When a (101)-oriented slab of Ga1 Hf2 Ni2 (around 12 Å in thickness, indices relative to the ordered structure's axes, outermost Ni exchanged for Fe) is calculated with PBEsol, the magnetic moment is 0.1 μB/atom.
When Hf3TiSe8 (space group R-3m) is calculated with rev-vdW-DF2, the volume is 25 Å³/atom.